Calculated properties

We ran r2SCAN on an In atom (bonded to 6 O; 3.73 Å from the defect) at an O vacancy holding one H (charge -1; as H on metal; the missing O was bonded to 3 In and 1 Ga; nearest metals Ga at 1.9 Å, In at 2.4 Å, In at 2.6 Å, In at 2.7 Å and In at 3.1 Å) in amorphous oxide of In and Ga in the atomic ratio 1:1 (remark: such values missed their lab check, which had only other elements; a learned potential made the glass; it may ionize in a larger cell; metals trap two of the electrons, and in HSE06 such forms are almost never as stable as charge +1; includes a lasting rearrangement of the glass) and found that its quadrupole coupling constant C_Q of ¹¹⁵In is 233 MHz and its ηQ is 0.31.
When a tin–manganese defect pair (Sn_Ga–Mn_Ga) in wurtzite gallium(III) nitride (space group P6_3mc, no. 186) (charge 0, spin 5/2, about C1 symmetry, nucleus: Sn with 4 N at 2.00 to 2.05 Å, part of the defect, 3.24 Å from the atom with the most spin) is calculated with r2SCAN on HSE06 geometries, the integrated spin magnetization in the atom's Voronoi volume is 0.013 electrons.
When the F-43m phase of GaP with Mg-for-Ga substitution at 6.25% of the Ga positions (doping level 1.5×10²¹ cm⁻³) (periodic array of neutral dopants, at the undoped r2SCAN lattice, no spin-orbit coupling) is calculated with r2SCAN (remark: not checked against measurements), the number of mobile holes per impurity atom is 1.
When the band of the O-H stretch of weakly hydrogen-bonded OH bonded to three La (the lower in wavenumber of 2 such; one mode per cell) at the reacting site before the step O-H* + MoO2Cl2 → O-MoO2Cl* + HCl on hydroxylated hexagonal La2O3(0001) with 10.0 × 10¹⁴ OH per cm² (1.2 nm² cell) is calculated with PBEsol (remark: not checked against measurements; one of several forms of this termination), the IR intensity per cell with the field normal to the surface is 4.6 km/mol.